Simulation summary

Formula	Symmetry	Functional	Result
CaPdO3	Cmcm	PBEsol	E_form -1.59 eV/atom
monoclinic InTlSr₂Cl₂Br₄	Pm, no. 6	PET-OMAD-S (machine-learned potential)	E_form -1.74 eV/atom
orthorhombic InPt₃	Cmmm, no. 65	r²SCAN	e-ph coupling constant 0.233; conduction-electron mean free path at room temperature 11.38 nm
LaPtPb3	I4mm	PBEsol	lowest zone-center optical phonon frequency (negative if imaginary) 29.46 cm^-1